When C on O's site next to interstitial Cu in α-quartz SiO2 in P3221 is calculated with HSE06 (remark: the host may rearrange around C_O–Cu_i(-3); C_O–Cu_i(-3) may not be converged; the host may rearrange around Cu_i(-1)), the binding energy (positive if they attract) (C_O(-2) + Cu_i(-1) → C_O–Cu_i(-3)) is 0.15 eV.

We ran HSE06 on the complex formed by an interstitial F atom and Hf replacing In in InGaZnO₄ (IGZO) in P2/m, No. 10 (atomically ordered alloy) (remark: the host may rearrange around Hf_In–F_i(+1); Hf_In–F_i can rearrange into a lower defect; F_i can rearrange into a lower defect) and found that its binding energy (positive if they attract) (Hf_In(+1) + F_i(0) → Hf_In–F_i(+1)) is 0.19 eV.

When Y on Zr's site next to Y on Zr's site in monoclinic ZrO2 in P21/c is calculated with PBE0 (remark: the host may rearrange around Y_Zr–Y_Zr(+1); the host may rearrange around Y_Zr(+1)), the binding energy (positive if they attract) (Y_Zr(0) + Y_Zr(+1) → Y_Zr–Y_Zr(+1)) is 1.26 eV.

When the complex formed by Y replacing Hf and Al replacing Hf in m-hafnium oxide is calculated with PBE0, the binding energy (positive if they attract) (Al_Hf(-1) + Y_Hf(-1) → Al_Hf–Y_Hf(-2)) is 0.08 eV.

When Al on Zr's site next to W on Hf's site in HfZrO4 in Pc (an ordered alloy) is calculated with HSE06 (remark: some electrons of Al_Zr–W_Hf(-4) may be the host's own; some electrons of W_Hf(-6) may be the host's own; W_Hf(-6) may not be converged; the host may rearrange around W_Hf(-6)), the binding energy (positive if they attract) (Fermi level at the conduction band's bottom) is -0.47 eV.

We ran HSE06 on the complex formed by an interstitial H atom and B replacing C in 4H-silicon carbide in P6₃mc, No. 186 and found that its binding energy (positive if they attract) (B_C(-1) + H_i(+1) → B_C–H_i(0)) is 1.67 eV and its binding energy (positive if they attract) (B_C(-1) + H_i(-1) → B_C–H_i(-2)) is -0.53 eV.

We ran PBE0 on F on O's site next to a vacancy of Ge in rutile GeO2 in P42/mnm (remark: the host may rearrange around F_O–v_Ge(0); F_O–v_Ge can rearrange into a lower defect; the host may rearrange around v_Ge(-1); v_Ge can rearrange into a lower defect) and found that its binding energy (positive if they attract) (F_O(+1) + v_Ge(-1) → F_O–v_Ge(0)) is 1.83 eV.

When the complex formed by Sn replacing Ga and Al replacing Ga in monoclinic gallium oxide is calculated with r2SCAN, the binding energy (positive if they attract) (Al_Ga(0) + Sn_Ga(+1) → Al_Ga–Sn_Ga(+1)) is 0.01 eV.

When Ti on Hf's site next to a vacancy of Si in HfSiO4 in I41/amd is calculated with PBE0 (remark: Ti_Hf–v_Si can rearrange into a lower defect; v_Si can rearrange into a lower defect), the binding energy (positive if they attract) (Ti_Hf(0) + v_Si(-1) → Ti_Hf–v_Si(-1)) is 0.87 eV and the binding energy (positive if they attract) (Ti_Hf(0) + v_Si(-3) → Ti_Hf–v_Si(-3)) is 1.30 eV.

We ran HSE06 on the complex formed by S replacing P and Mg replacing Ga in zinc-blende gallium phosphide and found that its binding energy (positive if they attract) (Mg_Ga(-1) + S_P(+1) → Mg_Ga–S_P(0)) is 0.83 eV.

We ran r2SCAN on the complex formed by B replacing Mg and B replacing Mg in MgO (magnesium oxide) in Fm3̄m, No. 225 and found that its binding energy (positive if they attract) (B_Mg(+1) + B_Mg(+1) → B_Mg–B_Mg(+2)) is 0.73 eV, its binding energy (positive if they attract) (B_Mg(0) + B_Mg(0) → B_Mg–B_Mg(0)) is 4.45 eV and its binding energy (positive if they attract) (B_Mg(-1) + B_Mg(0) → B_Mg–B_Mg(-1)) is 4.47 eV.

When the complex formed by Y replacing Ti and Al replacing Ti in anatase (titanium dioxide) is calculated with r2SCAN (remark: the host may rearrange around Y_Ti(+1)), the binding energy (positive if they attract) (Al_Ti(-1) + Y_Ti(+1) → Al_Ti–Y_Ti(0)) is 0.52 eV.

We ran PBE0 on the complex formed by a native Zn interstitial and N replacing O in wurtzite zinc oxide and found that its binding energy (positive if they attract) (N_O(0) + Zn_i(+2) → N_O–Zn_i(+2)) is 0.33 eV and its binding energy (positive if they attract) (N_O(-1) + Zn_i(+2) → N_O–Zn_i(+1)) is 1.61 eV.

We ran HSE06 on the complex formed by an interstitial Ni atom and substitutional As in c-silicon and found that its binding energy (positive if they attract) (Fermi level at the valence band's top) is -0.13 eV and its binding energy (positive if they attract) (Fermi level at mid-gap) is -0.13 eV.

We ran HSE06 on the complex formed by an interstitial Be atom and Cd replacing Ga in wurtzite gallium nitride and found that its binding energy (positive if they attract) (Fermi level at the valence band's top) is 0.91 eV, its binding energy (positive if they attract) (Fermi level at mid-gap) is 1.37 eV, its binding energy (positive if they attract) (Fermi level at the conduction band's bottom) is 1.37 eV and its binding energy (positive if they attract) (between neutral defects) is 4.10 eV.

When the complex formed by an interstitial H atom and N replacing O in tetragonal rutile tin dioxide is calculated with HSE06, the binding energy (positive if they attract) (Fermi level at mid-gap) is 0.88 eV, the binding energy (positive if they attract) (Fermi level at the conduction band's bottom) is 1.94 eV and the binding energy (positive if they attract) (between neutral defects) is 2.30 eV.